First-principles data

1. Zr2CrZn (space group P4/mmm), (110) surface, 6.9 Å film: BEEF-vdW mean density of states in a window of roughly ±0.2 eV centred on E$_{F}$ 1.153 states/eV per atom, spin polarization near the Fermi level -24.26 %, largest atomic spin magnetic moment 2.732 μ_B
2. LuBiO2 (space group R-3m), (11-20) surface, 5.1 Å film: mTASK mean density of states in a window of roughly ±0.2 eV centred on E$_{F}$ 0.116 states/eV per atom
3. Pt4CuSn (space group C2/m): LDA mean density of states in a window of roughly ±0.2 eV centred on E$_{F}$ 0.525 states/eV per atom
4. NbRh2Al, (110) film, about 8 Å thick, with Ga for the outermost Al: HSE06 mean density of states in a window of roughly ±0.2 eV centred on E$_{F}$ 0.675 states/eV per atom
5. SnCuPdSc (space group F$\bar{4}$3m, no. 216), (110) facet, 9.1 Å thick film: vdW-DF-cx mean density of states in a window of roughly ±0.2 eV centred on E$_{F}$ 0.506 states/eV per atom
6. Co$_{3}$FeGe (space group Cmcm, no. 63), (001) facet, 4.0 Å thick film: optB88-vdW mean density of states in a window of roughly ±0.2 eV centred on E$_{F}$ 1.074 states/eV per atom, largest atomic spin magnetic moment 2.907 μ_B
7. La6AuAg2 (space group P-3m1): HSE06 mean density of states in a window of roughly ±0.2 eV centred on E$_{F}$ 0.687 states/eV per atom
8. CuAg$_{4}$La$_{5}$ (space group P4/mmm, no. 123), (101) facet, 10.8 Å thick film: HSE06 mean density of states in a window of roughly ±0.2 eV centred on E$_{F}$ 0.577 states/eV per atom
9. Zn$_{2}$PdY$_{3}$ (space group P4/mmm, no. 123), (110) facet, 9.9 Å thick film: LDA mean density of states in a window of roughly ±0.2 eV centred on E$_{F}$ 0.854 states/eV per atom
10. RuTi$_{2}$ (space group Cmcm, no. 63), (010) facet, 13.2 Å thick film: r2SCAN+SOC mean density of states in a window of roughly ±0.2 eV centred on E$_{F}$ 1.035 states/eV per atom
11. Rh4Ni (space group I4/m): HSEsol mean density of states in a window of roughly ±0.2 eV centred on E$_{F}$ 1.043 states/eV per atom
12. Mo$_{3}$Nb$_{2}$Ti (space group P4/mmm, no. 123): BEEF-vdW mean density of states in a window of roughly ±0.2 eV centred on E$_{F}$ 1.118 states/eV per atom
13. InCuAu$_{3}$ (space group Pmmn, no. 59), (001) facet, 15.6 Å thick film: HSE06 mean density of states in a window of roughly ±0.2 eV centred on E$_{F}$ 0.346 states/eV per atom
14. Ag$_{4}$RuY$_{5}$, thin (101)-oriented layer, thickness ≈ 10 Å, indices referred to the ordered cell, Au substituted for the outermost Ag: PBEsol mean density of states in a window of roughly ±0.2 eV centred on E$_{F}$ 0.904 states/eV per atom
15. Ag$_{3}$MnSe$_{4}$ (space group I$\bar{4}$2m, no. 121): r2SCAN+rVV10 mean density of states in a window of roughly ±0.2 eV centred on E$_{F}$ 0.574 states/eV per atom, spin polarization near the Fermi level 52.34 %, largest atomic spin magnetic moment 3.432 μ_B
16. FeRuZrSc (space group F$\bar{4}$3m, no. 216), (110) facet, 4.5 Å thick film: HSE03 mean density of states in a window of roughly ±0.2 eV centred on E$_{F}$ 0.629 states/eV per atom, spin polarization near the Fermi level -19.75 %, largest atomic spin magnetic moment 2.958 μ_B
17. IrRuSrSi$_{2}$ (space group I$\bar{4}$m2, no. 119), (100) facet, 10.4 Å thick film: HSEsol mean density of states in a window of roughly ±0.2 eV centred on E$_{F}$ 0.380 states/eV per atom
18. InCuY$_{4}$ (space group P2$_{1}$/m, no. 11), (010) facet, 7.0 Å thick film: PBEsol mean density of states in a window of roughly ±0.2 eV centred on E$_{F}$ 1.303 states/eV per atom
19. Co$_{4}$Ir (space group I4/m, no. 87), (110) facet, 7.9 Å thick film: PBEsol mean density of states in a window of roughly ±0.2 eV centred on E$_{F}$ 1.604 states/eV per atom, spin polarization near the Fermi level -38.03 %, largest atomic spin magnetic moment 1.860 μ_B
20. Al$_{5}$Ni$_{2}$Nb (space group I4/mmm, no. 139), (100) facet, 3.9 Å thick film: r2SCAN+rVV10 mean density of states in a window of roughly ±0.2 eV centred on E$_{F}$ 0.514 states/eV per atom
21. Al$_{3}$Cu$_{2}$PtZr$_{3}$ (space group P$\bar{6}$2m, no. 189), (10$\bar{1}$0) facet, 11.4 Å thick film: PBEsol mean density of states in a window of roughly ±0.2 eV centred on E$_{F}$ 0.800 states/eV per atom
22. CrB-type GaLa, (100) facet, 6.7 Å thick film: PBEsol mean density of states in a window of roughly ±0.2 eV centred on E$_{F}$ 1.264 states/eV per atom
23. Ta$_{5}$Sb$_{4}$ (space group I4/m, no. 87), (001) facet, 3.5 Å thick film: r2SCAN mean density of states in a window of roughly ±0.2 eV centred on E$_{F}$ 0.897 states/eV per atom
24. Cu$_{3}$PdPt$_{2}$ (space group P4/mmm, no. 123): PBEsol mean density of states in a window of roughly ±0.2 eV centred on E$_{F}$ 0.997 states/eV per atom, Hill-averaged shear modulus G$_{H}$ 63.95 GPa, isotropic Young's modulus in the Voigt–Reuss–Hill (VRH) scheme 174.3 GPa, elastic tensor component C$_{11}$ 311.6 GPa, elastic tensor component C$_{12}$ 153.6 GPa, elastic tensor component C$_{13}$ 190.9 GPa